formula	symmetry	method	G-modulus [GPa]	Young's modulus of elasticity [GPa]	Poisson's ratio	crystallographic density Dx [g/cm^3]	K [GPa]	universal anisotropic index
Hf2AlGe (hafnium aluminum germanide)	No. 11	r2SCAN meta-GGA	72.6	184	0.27	10.3	132	1.0
Y-Pd-In-Sn compound Y3Pd3In2Sn	No. 38	r2SCAN meta-GGA	38.8	103	0.32	7.95	97.4	1.0
AlSiAsSe	No. 156	r2SCAN+rVV10	20.3	50.6	0.25	3.61	24.3	6.6
Ca2BiIrO6 (calcium bismuth iridium oxide)	No. 148	r2SCAN meta-GGA	51.3	136	0.32	7.09	123	0.73
CaY2Sb2	P4/mbm	r2SCAN+rVV10	41.7	102	0.22	5.37	61.2	0.03
Al8Si (aluminum silicide)	No. 139	r2SCAN meta-GGA	37.5	99.3	0.32	2.88	93.4	0.11
CaSnSe2	P4/nmm	r2SCAN+rVV10	30.5	76.4	0.25	4.96	51.2	1.5
YScO2S	No. 11	r2SCAN meta-GGA	43.2	110	0.28	3.95	65.4	2.6